compound & system & method & remark & result \\
\hline
a-HfO$_{2}$ with a surface OH coverage of 6.7 per nm² & reaction O-H* + HfCl4 → O-HfCl3* + HCl at a full inhibitor layer of CF3C2H4SH (bound by CF3C2H4SH + OH* → C3H4SF3* + H2O; 3.3 per nm²), 1.19 nm² periodic slab model & r2SCAN+rVV10 & an unconfirmed saddle; one patch of a glass that a learned potential made & Bader charge of the reacting O atom at the transition state -1.30 e; Bader charge of the reacting H atom at the transition state 0.43 e; Bader charge of the reacting Hf atom at the transition state 2.50 e; Bader charge of the reacting Cl atom at the transition state -0.48 e \\
pristine TiN(100) & MoO2Cl2 adsorbed on a full inhibitor layer of p-toluidine (bound by toluidine → C7H8N* + ½ H2; 5.6 per nm²), 1.78 nm² periodic slab model & r2SCAN+rVV10 & not checked against measurements & molecular adsorption energy (negative if bound) -0.52 eV \\